Relaxed structures from a DFT study of an ordered monolayer of the alkene C6H12 (Si-H* + R-CH=CH2 → Si-CH2CH2R*, R = butyl) on Si(110), with one H on each top Si atom

They can include metastable forms, forms that only their symmetry keeps from distorting, and reference structures, such as a clean host or a free molecule. Many lattices were held, and may come from another functional. Learned potentials proposed many of the starting structures, and made any amorphous part.

A slab (12 C, 32 H and 20 Si atoms), relaxed in rev-vdW-DF2 with the first 8 atoms held:
64
Lattice="-3.8437 5.4358 0 -3.8437 -5.4358 0 0 0 36" pbc="T T F"
H -3.844 -4.562 1
H -5.766 -2.233 1
H -1.922 -2.233 1
H -3.844 0.874 1
Si -5.766 -1.359 2.214
Si -1.922 -1.359 2.214
Si -3.844 0 2.214
Si 0 0 2.214
Si -3.843 -4.077 4.133
Si -5.766 -2.716 4.141
Si -1.922 -2.713 4.146
Si -3.844 1.358 4.135
Si -5.766 -1.362 6.072
Si -1.922 -1.358 6.082
Si -7.686 0.001 6.055
Si -3.846 0.001 6.058
Si -3.843 -4.071 7.971
Si -1.923 -2.712 8.023
Si -3.848 1.364 7.977
Si -1.924 2.716 8.006
Si -5.762 -1.375 9.942
Si -3.841 -0.031 9.862
Si -3.827 5.408 9.855
Si -1.918 -1.362 9.963
H -3.771 -4.593 11.082
H -3.847 0.825 11.1
H -5.101 -3.221 11.469
C -5.798 -2.372 11.575
C -1.949 -2.275 11.648
H -5.077 2.321 11.621
H -2.956 2.611 11.673
H -2.944 -2.733 11.782
H -0.671 -0.82 12.64
H -4.498 -1.05 12.726
C -5.457 -1.588 12.848
C -1.627 -1.344 12.824
H -2.389 -0.543 12.899
H -6.214 -0.802 13.034
H -4.563 -3.263 13.874
C -5.357 -2.514 14.064
H -4.568 2.594 14.089
C -1.524 -2.08 14.162
H -2.45 2.34 14.161
H -2.457 -2.641 14.355
H -4.19 4.916 15.09
H -4.174 -1.152 15.265
C -1.233 -1.14 15.331
C -5.071 -1.79 15.379
H -2.071 -0.424 15.444
H -5.905 -1.101 15.611
H -3.988 -3.397 16.327
C -4.857 -2.75 16.55
H -1.88 2.002 16.625
H -3.974 2.897 16.551
C -4.842 3.572 16.657
H -1.863 -2.516 16.875
H -3.748 5.186 17.638
H -3.797 -1.338 17.832
C -0.77 -0.906 17.827
C -4.647 -2.038 17.885
H -1.645 -0.254 17.983
H -5.538 -1.453 18.164
H -4.444 -2.75 18.7
H -4.426 3.987 18.767

A slab (12 C, 32 H and 20 Si atoms), relaxed in rev-vdW-DF2 with the first 8 atoms held:
64
Lattice="7.6873 0 0 0 5.4358 0 0 0 36" pbc="T T F"
H 0 0.874 1
H 3.844 0.874 1
H 1.922 3.203 1
H 5.766 3.203 1
Si 0 0 2.214
Si 3.844 0 2.214
Si 1.922 4.077 2.214
Si 5.766 4.077 2.214
Si 3.842 1.351 4.149
Si 7.687 1.356 4.144
Si 1.922 2.719 4.137
Si 5.763 2.718 4.136
Si -0.001 0.002 6.078
Si 3.843 0 6.089
Si 1.92 4.073 6.062
Si 5.766 4.074 6.059
Si 7.684 1.343 8.021
Si 3.843 1.363 8.023
Si 1.914 2.71 7.98
Si 5.768 2.712 7.976
Si 1.936 4.102 9.865
Si 5.761 4.1 9.863
Si 3.845 0.021 9.963
Si 0.002 5.429 9.961
H 1.973 3.245 11.103
H 5.749 3.232 11.092
H 0.703 1.82 11.496
C 7.642 1.013 11.575
H 6.665 1.524 11.603
C 3.794 0.877 11.682
H 4.554 1.676 11.733
H 2.817 1.379 11.79
H 3.263 4.473 12.717
H 4.987 4.812 12.706
C 3.999 5.295 12.813
C 0.161 0.244 12.885
H 1.141 5.166 12.885
H 7.092 4.877 12.986
H 6.812 1.751 14.04
H 0.878 1.943 14.017
C 0.074 1.182 14.093
C 3.895 0.452 14.219
H 2.932 0.984 14.33
H 4.683 1.217 14.359
H 4.953 4.241 15.146
H 3.195 4.078 15.177
C 4.017 4.813 15.301
C 0.161 0.473 15.444
H 7.026 5.171 15.524
H 1.098 5.321 15.497
C 0.095 1.436 16.63
H 6.857 2.038 16.553
H 0.931 2.159 16.559
C 3.994 5.363 16.727
H 3.083 0.538 16.867
H 4.844 0.621 16.863
H 3.177 3.585 17.688
H 4.954 3.642 17.666
C 4.046 4.259 17.782
C 0.137 0.725 17.983
H 6.996 0.004 18.077
H 1.078 0.164 18.108
H 0.059 1.437 18.82
H 4.046 4.667 18.805

A slab (12 C, 32 H and 20 Si atoms), relaxed in rev-vdW-DF2 with the first 8 atoms held:
64
Lattice="-3.8437 5.4358 0 -3.8437 -5.4358 0 0 0 36" pbc="T T F"
H -3.844 -4.562 1
H -5.766 -2.233 1
H -1.922 -2.233 1
H -3.844 0.874 1
Si -5.766 -1.359 2.214
Si -1.922 -1.359 2.214
Si -3.844 0 2.214
Si 0 0 2.214
Si -3.845 -4.081 4.144
Si -1.924 -2.719 4.133
Si -3.846 1.354 4.144
Si -1.924 2.716 4.133
Si -5.765 -1.362 6.054
Si -1.922 -1.361 6.054
Si -3.844 -0.001 6.078
Si -3.843 5.435 6.077
Si -3.843 -4.082 8.014
Si -3.844 1.354 8.015
Si -5.765 2.71 7.97
Si -1.921 2.709 7.97
Si -5.78 -1.335 9.854
Si -1.936 -1.334 9.854
Si -3.852 0.006 9.953
Si -0.008 0.006 9.951
H -5.809 -2.202 11.085
H -1.964 -2.201 11.085
C -3.822 -4.492 11.623
H -4.508 -3.629 11.56
C -3.823 0.944 11.626
H -4.509 1.806 11.561
H -6.658 1.372 11.766
H -2.815 1.373 11.768
H -5.177 -0.423 12.639
H -1.336 -0.421 12.634
C -4.202 0.064 12.823
C -0.359 0.062 12.819
H -3.479 -0.769 12.932
H -3.482 4.664 12.926
H -5.008 -3.762 14.013
H -5.01 1.676 14.012
C -4.29 -4.598 14.136
C -4.291 0.842 14.138
H -3.316 -4.125 14.36
H -3.318 1.319 14.361
H -5.657 -0.567 15.038
H -1.817 -0.57 15.032
C -4.724 -0.036 15.311
C -0.883 -0.043 15.307
H -3.971 -0.832 15.476
H -3.976 4.594 15.47
H -5.701 1.525 16.438
H -1.858 1.515 16.438
C -4.95 0.732 16.614
C -1.107 0.722 16.611
H -4.022 -4.189 16.898
H -4.022 1.258 16.901
H -6.325 -0.718 17.482
H -2.476 -0.736 17.474
C -5.408 -0.173 17.757
C -1.564 -0.186 17.753
H -4.642 -0.927 18
H -0.794 -0.935 17.998
H -5.619 0.398 18.675
H -1.782 0.384 18.67

A slab (12 C, 36 H and 30 Si atoms), relaxed in rev-vdW-DF2 with the first 12 atoms held:
78
Lattice="11.531 0 0 0 5.4358 0 0 0 36" pbc="T T F"
H 0 0.874 1
H 3.844 0.874 1
H 7.687 0.874 1
H 1.922 3.203 1
H 5.766 3.203 1
H 9.609 3.203 1
Si 0 0 2.214
Si 3.844 0 2.214
Si 7.687 0 2.214
Si 1.922 4.077 2.214
Si 5.766 4.077 2.214
Si 9.609 4.077 2.214
Si 0.004 1.354 4.141
Si 3.837 1.358 4.139
Si 7.689 1.36 4.134
Si 5.763 2.716 4.132
Si 9.614 2.721 4.144
Si 1.918 2.727 4.153
Si 5.762 4.079 6.049
Si 0.006 0.01 6.077
Si 1.921 4.066 6.104
Si 9.618 4.081 6.071
Si 3.836 5.433 6.062
Si 7.693 5.432 6.052
Si 3.844 1.335 7.997
Si 7.696 1.373 7.959
Si 11.525 1.38 7.998
Si 5.762 2.698 7.951
Si 9.604 2.748 8.016
Si 1.933 2.717 8.057
Si 7.672 0.006 9.859
Si 5.801 4.051 9.856
Si 3.863 5.378 9.899
Si 11.528 5.408 9.875
Si 1.914 4.069 10.006
Si 9.588 4.096 9.96
H 0.016 0.795 11.138
H 3.939 0.807 11.126
H 7.544 0.842 11.107
H 5.913 3.17 11.074
H 8.61 2.449 11.514
H 10.371 2.365 11.537
H 1.438 2.162 11.552
C 9.522 3.069 11.562
H 3.961 2.729 11.715
C 1.849 3.174 11.709
H 1.11 3.711 12.332
C 3.198 3.078 12.429
H 3.533 4.083 12.751
C 9.518 3.867 12.873
H 10.428 4.493 12.944
H 8.665 4.572 12.878
H 5.196 1.399 13.171
H 2.689 1.181 13.333
H 10.831 1.451 13.401
C 3.213 2.115 13.621
H 8.522 2.32 14.013
C 4.639 1.767 14.057
C 9.427 2.953 14.106
C 10.653 2.06 14.308
H 0.021 2.696 14.428
H 5.166 2.684 14.386
H 2.64 2.539 14.468
H 6.634 5.304 14.552
H 0.446 5.095 14.757
H 4.121 5.261 14.848
H 9.28 3.572 15.011
C 4.715 0.707 15.157
H 9.637 0.486 15.379
C 6.15 0.276 15.458
C 10.536 1.117 15.506
C 0.24 0.232 15.679
H 6.759 1.129 15.801
H 1.136 0.837 15.893
H 4.235 1.091 16.077
H 6.191 4.934 16.237
H 10.368 1.707 16.426
H 0.116 4.945 16.501

A slab (12 C, 36 H and 30 Si atoms), relaxed in rev-vdW-DF2 with the first 12 atoms held:
78
Lattice="-7.6873 5.4358 0 -3.8437 -5.4358 0 0 0 36" pbc="T T F"
H -3.844 -4.562 1
H -5.766 -2.233 1
H -1.922 -2.233 1
H -7.687 0.874 1
H -3.844 0.874 1
H -5.766 3.203 1
Si -5.766 -1.359 2.214
Si -1.922 -1.359 2.214
Si -7.687 0 2.214
Si -3.844 0 2.214
Si 0 0 2.214
Si -5.766 4.077 2.214
Si -3.841 -4.08 4.139
Si -5.765 -2.718 4.141
Si -1.922 -2.714 4.138
Si -7.69 1.353 4.138
Si -3.846 1.356 4.143
Si -5.769 2.717 4.141
Si -5.767 -1.365 6.069
Si -1.915 -1.353 6.062
Si -11.524 0.008 6.069
Si -7.694 -0.008 6.06
Si -3.843 0 6.073
Si -5.769 4.062 6.077
Si -3.838 -4.067 7.996
Si -5.768 -2.716 8.003
Si -1.915 -2.708 7.986
Si -7.698 1.347 7.982
Si -3.844 1.347 8.01
Si -5.772 2.701 8.01
Si -5.794 -1.332 9.916
Si -1.877 -1.335 9.898
Si -11.501 0.031 9.925
Si -7.74 -0.024 9.892
Si -3.83 -0.033 9.929
Si -5.802 4.037 9.945
H -5.849 -2.211 11.14
H -1.831 -2.205 11.128
H -7.758 0.864 11.11
H -3.793 0.839 11.161
H -4.027 -3.324 11.262
H -5.569 2.024 11.442
C -3.704 -4.345 11.516
C -5.9 3.064 11.597
H -10.316 1.174 11.765
H -6.972 3.002 11.861
H -7.87 -1.881 12.572
H -1.724 0.706 12.552
C -4.482 -4.843 12.74
C -8.955 -1.748 12.756
H -9.121 -0.656 12.797
H -0.465 -0.487 12.9
H -3.689 -2.169 13.084
H -5.336 -2.333 13.706
C -4.276 -2.569 13.932
C -4.095 -4.085 14.018
H -5.506 1.965 13.989
C -5.482 3.064 14.105
H -3.358 0.056 14.228
H -10.722 1.132 14.248
H -6.515 3.369 14.367
H -7.748 -0.022 14.628
H -5.021 -0.035 14.845
H -4.684 -4.478 14.869
H -7.376 -2.437 15.044
C -3.978 -0.317 15.061
C -3.847 -1.833 15.2
C -8.376 -2.006 15.25
H -2.797 -2.099 15.432
C -8.231 -0.501 15.499
H -9.236 -0.045 15.582
H -3.671 0.211 15.977
H -4.449 -2.188 16.057
H -4.886 2.942 16.178
H -6.436 -0.671 16.729
C -7.427 -0.188 16.761
H -7.268 0.895 16.884
H -7.946 -0.557 17.66

A slab (12 C, 36 H and 30 Si atoms), relaxed in rev-vdW-DF2 with the first 12 atoms held:
78
Lattice="11.531 0 0 0 5.4358 0 0 0 36" pbc="T T F"
H 0 0.874 1
H 3.844 0.874 1
H 7.687 0.874 1
H 1.922 3.203 1
H 5.766 3.203 1
H 9.609 3.203 1
Si 0 0 2.214
Si 3.844 0 2.214
Si 7.687 0 2.214
Si 1.922 4.077 2.214
Si 5.766 4.077 2.214
Si 9.609 4.077 2.214
Si -0.001 1.353 4.143
Si 3.838 1.36 4.136
Si 7.691 1.36 4.135
Si 1.916 2.723 4.147
Si 5.764 2.718 4.135
Si 9.613 2.723 4.147
Si 0 0.009 6.082
Si 1.916 4.072 6.085
Si 5.765 4.083 6.053
Si 9.616 4.071 6.087
Si 3.835 5.434 6.056
Si 7.696 5.431 6.053
Si 0.001 1.371 8.012
Si 3.84 1.357 7.975
Si 7.689 1.356 7.969
Si 1.925 2.733 8.034
Si 5.765 2.699 7.953
Si 9.604 2.73 8.036
Si 5.765 4.035 9.871
Si 3.87 5.411 9.873
Si 7.655 5.417 9.87
Si 11.528 5.414 9.908
Si 1.932 4.086 9.979
Si 9.591 4.091 9.975
H 3.996 0.834 11.103
H 11.519 0.833 11.149
H 7.535 0.855 11.091
H 5.769 3.166 11.107
H 2.972 2.472 11.505
H 8.657 2.434 11.555
C 2.06 3.089 11.599
C 9.517 3.124 11.618
H 1.219 2.377 11.673
H 10.416 2.49 11.695
H 2.902 4.747 12.742
H 8.568 4.765 12.689
C 2.159 3.936 12.873
C 9.366 4.018 12.858
H 10.295 4.599 13.018
H 1.193 4.441 13.071
H 10.384 1.565 13.754
H 3.518 2.582 13.864
H 8.097 2.648 13.941
C 2.561 3.093 14.087
C 9.028 3.22 14.123
H 1.815 2.289 14.238
C 10.128 2.26 14.575
H 11.05 2.836 14.79
H 8.802 3.922 14.948
H 3.463 4.705 15.213
C 2.708 3.909 15.37
H 11.103 5.223 15.435
H 8.816 0.878 15.587
H 1.758 4.433 15.586
C 9.74 1.444 15.808
C 10.84 0.482 16.251
H 4.051 2.54 16.37
H 0.226 1.029 16.526
H 9.486 2.13 16.637
C 3.103 3.068 16.584
H 2.344 2.278 16.739
H 10.536 5.313 17.12
H 4.021 4.676 17.736
C 3.248 3.899 17.858
H 2.303 4.411 18.104
H 3.528 3.279 18.722
